Computed values

crystal  space group  expt.  functional  result
thallium mercury telluride Tl2Hg3Te4  C2/c  -  r2SCAN+rVV10  density 8.67 g/cm^3; energy relative to the most stable decomposition products -17 meV atom⁻¹; cohesive energy of the solid 2.10 eV atom⁻¹
Zr2Co intermetallic  Fd-3m  -  r²SCAN  density 7.18 g/cm^3; cohesive energy of the solid 5.47 eV atom⁻¹; DOS at the Fermi level 0.941 per eV per atom
In2Ge2O7  P21/c  -  r2SCAN+rVV10  density 5.76 g/cm^3; energy relative to the most stable decomposition products 47 meV atom⁻¹; cohesive energy of the solid 4.88 eV atom⁻¹
Sc2Pd3Sn intermetallic  P-3m1  -  r²SCAN  density 8.27 g/cm^3; energy relative to the most stable decomposition products 10 meV atom⁻¹; cohesive energy of the solid 4.81 eV atom⁻¹; DOS at the Fermi level 0.43 per eV per atom
chromium telluride CrTe5  P2/m  -  r2SCAN+rVV10  density 6.51 g/cm^3; energy relative to the most stable decomposition products 49 meV atom⁻¹; cohesive energy of the solid 2.83 eV atom⁻¹; DOS at the Fermi level 0.22 per eV per atom
Pr3BiO6  R-3  -  HSE  density 6.87 g/cm^3; energy relative to the most stable decomposition products 59 meV atom⁻¹
titanium phosphide Ti3P  Cmcm  Ti3P (P42/n): density = 4.64 g/cm³ (X-ray)  r²SCAN  density 4.69 g/cm^3; energy relative to the most stable decomposition products 30 meV atom⁻¹; cohesive energy of the solid 5.26 eV atom⁻¹; DOS at the Fermi level 0.77 per eV per atom
titanium tantalum aluminum carbide Ti2TaAlC2  P63/mmc  -  r²SCAN  density 7.01 g/cm^3; energy relative to the most stable decomposition products -12 meV atom⁻¹; cohesive energy of the solid 6.85 eV atom⁻¹; DOS at the Fermi level 0.38 per eV per atom
Mg31Ru32AsP32  Cm  -  r²SCAN  density 5.99 g/cm^3; energy relative to the most stable decomposition products 24 meV atom⁻¹; cohesive energy of the solid 4.49 eV atom⁻¹; DOS at the Fermi level 0.39 per eV per atom
PdO2  Pnnm  PdO2 (rutile, P42/mnm): density = 7.44 g/cm³ (powder, pycnometric)  r²SCAN  density 7.33 g/cm^3; energy relative to the most stable decomposition products -19 meV atom⁻¹; cohesive energy of the solid 3.71 eV atom⁻¹
LaAg3Au intermetallic  P21/m  -  r²SCAN  density 10.17 g/cm^3; energy relative to the most stable decomposition products 16 meV atom⁻¹; cohesive energy of the solid 3.56 eV atom⁻¹; DOS at the Fermi level 0.55 per eV per atom
calcium cobalt oxide Ca3Co2O6  R-3c  -  r²SCAN  density 4.54 g/cm^3; energy relative to the most stable decomposition products 37 meV atom⁻¹; cohesive energy of the solid 5.35 eV atom⁻¹
calcium gallium nitride CaGaN  P4/nmm  CaGaN (phase not stated): density = 4.29 g/cm³ (tetragonal)  r2SCAN+rVV10  density 4.37 g/cm^3; energy relative to the most stable decomposition products -9 meV atom⁻¹; cohesive energy of the solid 4.25 eV atom⁻¹; DOS at the Fermi level 0.14 per eV per atom
zirconium vanadium carbide Zr3V3C  Fd-3m  -  r²SCAN  density 6.26 g/cm^3; energy relative to the most stable decomposition products 87 meV atom⁻¹; cohesive energy of the solid 5.76 eV atom⁻¹; DOS at the Fermi level 0.82 per eV per atom
MnAs2Se4  R-3m  -  r2SCAN+rVV10  density 5.51 g/cm^3; energy relative to the most stable decomposition products 34 meV atom⁻¹; cohesive energy of the solid 3.24 eV atom⁻¹
potassium selenide K2Se  Pnma  K2Se (Fm-3m): cohesive energy = 175 kcal/mol (298 K); K2Se (cubic, Fm-3m): density = 2.29 g/cm³ (298 K)  r2SCAN+rVV10  density 2.62 g/cm^3; energy relative to the most stable decomposition products -171 meV atom⁻¹; cohesive energy of the solid 2.81 eV atom⁻¹